Simulation summary

| crystal | space group | case | functional | remark | result |
|---|---|---|---|---|---|
| amorphous mixed oxide of indium, gallium and zinc in the atomic proportions 5:1:6 | - | Zn atom (bonded to 4 O at 1.94 to 2.12 Å), quenched sample no. 4, free of defects | r2SCAN with semicore states | such values missed their lab check; a learned potential made the glass | C_Q(⁶⁷Zn) 27.5 MHz |
| gas-phase formation of Al(NH$_{2}$NH)(CH$_{3}$)$_{2}$ and CH$_{4}$ from Al(CH$_{3}$)$_{3}$ and N$_{2}$H$_{4}$ by protonolysis | - | - | transition-state theory with Eckart tunneling on CCSD(T)//ωB97X-D3(BJ) | the same calculation in ωB97M-V missed its lab check on rates | log10 rate constant (cm3 molecule-1 s-1, 100 °C, high-P limit) -16.8; log10 rate constant (cm3 molecule-1 s-1, 200 °C, high-P limit) -16.2; log10 rate constant (cm3 molecule-1 s-1, 300 °C, high-P limit) -15.7; log10 rate constant (cm3 molecule-1 s-1, 400 °C, high-P limit) -15.4 |
| gas-phase dissociation BCl2(OtBu) → BCl(OtBu) + Cl | - | - | r2SCAN-D4//ωB97X-D3(BJ) | not checked against measurements | BDE(0 K) 4.92 eV |
| Si–N bond-breaking reaction between H$_{3}$PO$_{4}$ and Si(NHSiH$_{3}$)$_{2}$F-NHSiH$_{3}$ (silicon nitride in the cluster approximation) under aqueous conditions | - | with 3 extra explicit water molecules and 1 M etchant, via an associative route | LC-ωPBE-D3(BJ)/SMD//B3LYP-D4 | this method missed its lab check | complexation free energy at 25 °C (reactant complex minus separated reactants) 27.7 kJ mol⁻¹; G(TS1) − G(separated reactants) for Si–O formation at 25 °C 41.3 kJ mol⁻¹; Gibbs free energy of the first intermediate (adduct) relative to the separated reactants at 25 °C 27.7 kJ mol⁻¹; free energy of the hydrogen-transfer transition state TS2 with respect to the isolated reactants at 25 °C 33.8 kJ mol⁻¹; ΔG(IM2) relative to isolated reactants (adduct, T = 25 °C) 4.9 kJ mol⁻¹; relative Gibbs energy of intermediate 3 (adduct, 25 °C, separated reactants = 0) -7.1 kJ mol⁻¹ |
| bare W(110) | - | Cl atom (bonded to 3 W of the surface; one of 2 alike) of reacted TiCl4 (split into Cl2Ti (on W) and 2 × Cl (on W)), coverage 0.88 per nm² | r2SCAN ΔSCF on r2SCAN+rVV10 geometries | not checked against measurements; other products may be lower | Cl 2p3/2 CLS vs. Ti-bonded Cl in gas-phase TiCl$_{4}$ (WF of the adsorbate-free surface added) -1.49 eV; initial-state contribution to the chlorine 2p3/2 chemical shift from chlorine bonded to titanium in TiCl$_{4}$ vapour, corrected by adding the adsorbate-free substrate's work function 1.31 eV; final-state contribution to the Cl 2p3/2 core-level shift relative to Cl bonded to Ti in gas-phase TiCl$_{4}$, with the work function of the adsorbate-free surface added -2.80 eV |
| amorphous In-Ga-Zn oxide (In:Ga:Zn = 1:4:1) | - | Ga atom (neighbours O at 1.79, 1.89, 1.95, 2.04 and 2.18 Å; nearest metal Ga at 2.96 Å; 2.4 Å from the defect) at interstitial H (charge +1; as a hydroxyl; nearest metals Ga at 2.4 Å, Ga at 2.5 Å, Ga at 2.6 Å, Ga at 2.6 Å and In at 2.7 Å) | HSE06 on r2SCAN geometries | such values missed their lab check; a learned potential made the glass | C_Q (e²qQ/h) of ⁷¹Ga -23.6 MHz; EFG asymmetry parameter η 0.73 |
| the aqueous cleavage of the Sn-O bond of Sn(OH)3-OZn(OH)(H2O)2 (a cluster model of an oxide of In, Ga, Zn or Sn, such as IGZO or ITO) by H2O2 (keeping its O-O bond) | - | 3 further explicit waters, etchant at 1 mol/L, a path on which the metal first binds the new group | PBE0-D3(BJ)/SMD//B3LYP-D4 | this method missed its lab check; includes the metal's uptake of water; the metal may hold too few waters; forms with a further bridge, which can be much lower, were left out | complexation free energy at 25 °C (reactant complex minus separated reactants) -83.2 kJ mol⁻¹; Gibbs energy of activation for TS1 measured from the separated reactants (Sn-O formation and H transfer, 25 °C) -50.0 kJ mol⁻¹; Gibbs energy change at 25 °C from the separated reactants to the first intermediate (bond uncleaved, metal bearing a new group other than water) -91.5 kJ mol⁻¹; relative Gibbs energy of TS2 (2 H transfers, 25 °C, separated reactants = 0) -43.4 kJ mol⁻¹; G(INT2) − G(separated reactants) at 25 °C (bond intact, new non-aqua ligand on the metal) -48.8 kJ mol⁻¹; TS3 free energy vs. free reactants (Sn-O bond rupture, 25 °C) -45.6 kJ mol⁻¹ |
| YCo$_{2}$Si$_{2}$ (yttrium cobalt silicide) | I4/mmm | J ⟂ [010] within the (100) surface plane, single crystal, Fuchs-Sondheimer-type diffuse surfaces with p = 0 | r2SCAN + a Boltzmann size-effect model | not checked against measurements; its bulk resistivity comes from a calculation that missed its lab check | 295 K resistivity of a square nanowire, 5 nm × 5 nm cross-section 23.0 μΩ·cm; 295 K resistivity of a square nanowire, 10 nm × 10 nm cross-section 15.5 μΩ·cm; 295 K resistivity of a square nanowire, 20 nm × 20 nm cross-section 11.6 μΩ·cm |
| the aqueous conversion of [Fe(NH3)3(H2O)3]²⁺ (octahedral, quintet) to [Fe(NH3)3(H2O)3]²⁺ (octahedral, singlet) | - | - | PBE0-D3(BJ)/SMD//B3LYP-D4 with no outer waters | not checked against measurements | change in standard Gibbs free energy at 25 °C 126.0 kJ mol⁻¹ |
| A15 Mo$_{3}$Sn | Pm-3n | at the r2SCAN equilibrium geometry | r2SCAN | - | ρ₀λ figure of merit in the constant-mean-free-path approximation 9.85 ×10⁻¹⁶ Ω m² |
| amorphous Ta$_{2}$O$_{5}$ surface with an OH density of 4.7 nm⁻² | - | reaction Hf(NO3)4 → Hf(NO3)3* + NO3* (with one of the surface's OH pulled off it and onto the Hf), supercell area 1.27 nm², p$_{gas}$ = 10 Pa | transition-state theory on rev-vdW-DF2//r2SCAN+rVV10 | this method missed its lab check on sticking probabilities; one patch of a glass that a learned potential made; the slab has a lower form; with estimated vibrations | log k (base 10, k in s⁻¹) for the surface reaction from the adsorbed state at 250 °C 0.8 |
| low-density a-InGaZnO$_{4}$ (ρ = 5.53 g/cm³) | - | O atom (bonded to 2 In and 1 Ga; to 3 In and 1 Ga without the defect; 2.33 Å from the defect) at interstitial H (charge -1; as a hydroxyl; nearest metals Zn at 2.4 Å, Ga at 2.5 Å, In at 2.5 Å, In at 2.8 Å and Ga at 3.2 Å) | r2SCAN | not checked against measurements; a learned potential made the glass; metals trap two of the electrons, and in HSE06 such forms are almost never as stable as charge +1; includes a lasting rearrangement of the glass; without the cell's charged background, about 0.2 eV higher per unit of positive charge; with the core hole its sign may differ | initial-state O 1s core-level binding energy shift relative to the O average in the defect-free film -0.14 eV; defect-induced initial-state shift in the O 1s binding energy of the same atom -0.14 eV |